First-principles data

r2SCAN meta-GGA run on Au at the Σ5 (210)[001] symmetric tilt grain boundary in bcc Mo, substituting for Mo 0.3 Å from the boundary plane, one solute atom per 0.89 nm² (remark: this method missed its lab check) finished: impurity segregation energy with respect to the substitutional position in bulk Mo (negative = attractive) = -0.89 eV